DFT results

Crystal	Space group	System	Theory	Remark	Result	experiment
Sb4S3SeTe2	-	2D form, in-plane uniaxial ε = -1.2%, ⊥ shortest lattice translation	PBE+D3(BJ)	doubtful	valence band maximum below the vacuum level 5.09 eV	-
orthorhombic Fe3NiB4	Pmn21	-	PBEsol	-	cell volume per atom 7.7 Å3/atom	-
HfTiN2	P-6m2	on the lattice of HfZrN2	MS2	-	DOS near EF (about ±0.2 eV) 0.312 states/eV per atom	-
MgP2ZrS6	-	sheet	LDA	doubtful: the cells may be in different spin or electronic states, so their differences needn't come from the stated change	workfunction 4.54 eV	-
orthorhombic Nb5B6	Cmmm	-	PBEsol	-	cell volume per atom 10.6 Å3/atom	-
tetragonal La2MnFeO6	P4/mmm	-	SevenNet-l3i5 (machine-learned potential)	without LO-TO splitting	maximum zone-center phonon frequency (no LO-TO splitting) 627 1/cm	-
orthorhombic Nb2MoSi6	C222	-	r²SCAN	-	formation enthalpy -0.49 eV/atom	-
orthorhombic TiO2	Pca21	at 7.5 gigapascals	HSE06	-	computed band gap Eg 3.66 eV	TiO2 (TiO2(B)): band gap 3.0 eV (n-type)